Simulation summary

Crystal; Symmetry; Case; Theory; Remark; Magnetic moment [μB/atom]; observed
Ni2CoFe; Pmmm; -; revPBE; -; 1.41; -
Ni3Co3Mn2; Pmm2; -; r²SCAN; doubtful: it relaxed to a cell whose proportions differ from the given one's by over 8%; 1.83; -
manganese(II) oxide; R-3m; -3% biaxial strain in the (0001) plane, other dimensions held; PBE; -; 0.00; -
Ba3BVO7; P6_3mc; -; r²SCAN; -; 0.00; -
TiPbLiH6; I-4m2; -; rSCAN; -; 0.08; -
Ni2PtCo2; R-3m; -; PBEsol; -; 1.02; -
Fe7BiO12; Cm; -; r²SCAN; -; 0.25; -
alpha′-FeCo; -; -; r²SCAN+rVV10; -; 2.41; saturation moment per atom 2.5 μB (ordered CsCl type, 298 K, atomically ordered, approximate value)